At the revTPSS level, SrVSbO6 (P-1, triclinic) (P-1 ordering, 33% unlike pairs) (remark: doubtful: it includes the strain energy of another functional's geometry) shows a formation energy of -2.18 eV per atom.
At the HSE level, NiAl3 (P6_3/mmc, hexagonal) shows a density of states within about 0.2 eV of the Fermi level of 0.323 states/eV per atom.
At the HSE12 level, RbCuMnTe2 (I-4m2) shows a calculated band gap of 2.05 eV.
According to r²SCAN, Cu2HfP2 (P-3m1, trigonal) has a density of states within about 0.2 eV of the Fermi level of 0.107 states/eV per atom.
At the r²SCAN level, Lu3ScGe4 (Cm, monoclinic) shows a volume of 20.5 Å³ per atom.
At the optB88-vdW level, PtPdSi4 (R-3m, rhombohedral) shows a density of states within about 0.2 eV of the Fermi level of 0.331 states/eV per atom.
According to optPBE-vdW, HfMoFe (Imma) (remark: doubtful: it includes the strain energy of another functional's geometry) has a formation energy of -0.16 eV per atom.
At the r²SCAN level, NiCo4 (I4/mmm, tetragonal) shows a calculated band gap of 0.00 eV.
At the N12 level, KBaAs (P-62m, hexagonal) shows a lowest optical phonon at the zone centre (negative if imaginary) of 33.22 cm⁻¹.
According to TPSS, Co3Ni (P-6m2, hexagonal) (under 16 GPa) has a magnetic moment of 1.36 μB per atom.
According to SevenNet-0 (machine-learned potential), La2Ti2HfZrPt4 (C222) (remark: doubtful: it relaxed to a cell whose proportions differ from the given one's by over 8%) has a lowest optical phonon at the zone centre (negative if imaginary) of -31.17 cm⁻¹.
At the SevenNet-l3i5 (machine-learned potential) level, AgAl3 (P6_3/mmc, hexagonal) (using the RuAl3 cell parameters) shows an elastic constant C11 of 107.3 GPa, an elastic constant C12 of 151.8 GPa, an elastic constant C13 of 86.17 GPa, an elastic constant C33 of 147.5 GPa and an elastic constant C44 of 4.66 GPa.
At the PET-OMat-S (machine-learned potential) level, Mn2CrGa3 (P4/mmm, tetragonal) (remark: not the ground state) shows a shear modulus (Hill average) of 58.05 GPa, a Young's modulus (Hill average) of 144.3 GPa, an elastic constant C11 of 182.8 GPa, an elastic constant C12 of 9.69 GPa, an elastic constant C13 of 80.24 GPa and an elastic constant C33 of 139.8 GPa.
According to GGA-PBEsol, Cd7S5SeTe (R3m, rhombohedral) (under 1.5 GPa) has a density of states within about 0.4 eV of the Fermi level of 0.134 states/eV per atom.
At the MACE-MPA-0 (machine-learned potential) level, BaMgSn2O6 (R3, rhombohedral) shows a shear modulus (Hill average) of 50.48 GPa, a Young's modulus (Hill average) of 131.4 GPa, an elastic constant C11 of 234.8 GPa, an elastic constant C12 of 95.18 GPa, an elastic constant C13 of 53.27 GPa and an elastic constant C33 of 156.6 GPa.
At the r²SCAN level, TiVMo2O6 (R3) shows a density of states within about 0.2 eV of the Fermi level of 0.314 states/eV per atom.
According to revTPSS, Sn3P4 (P-43m) has a volume of 24.8 Å³ per atom.
At the GGA-PBEsol level, ZrScCu2Si2 (P2_1/m, monoclinic) shows a formation energy of -0.72 eV per atom.
At the r²SCAN level, Ag4InGa (Cmcm) (-1.5% biaxial strain in the (100) plane) shows a lattice constant a of 8.743 Å, a lattice constant b of 10.83 Å, a lattice constant c of 4.501 Å, a density of 9.604 g/cm³, a mean distance to the nearest neighbour of 2.762 Å and a shortest distance from Ga to its first shell of neighbours of 2.627 Å.
According to OFR2, CaInAlSe4 (I-4) (+2% biaxial strain in the (100) plane) has a calculated band gap of 2.48 eV.
At the DFT-LDA level, SrIrPd (Imma) (remark: doubtful: it includes the strain energy of another functional's geometry) shows a formation energy of -0.44 eV per atom.
At the r²SCAN level, TlNO2 (P3_121, trigonal) ((0001) plane strained biaxially by +2.4%, remaining dimensions unchanged) shows an electron effective mass of 1.16 electron masses.
According to r²SCAN, ordered HgS0.25Se0.5Te0.25 (Pmm2, orthorhombic) has a density of 7.706 g/cm³ and a mean distance to the nearest neighbour of 2.672 Å.
At the SevenNet-l3i5 (machine-learned potential) level, Ba2ZrNbO6 (P4/mmm, tetragonal) shows a formation energy of -2.98 eV per atom.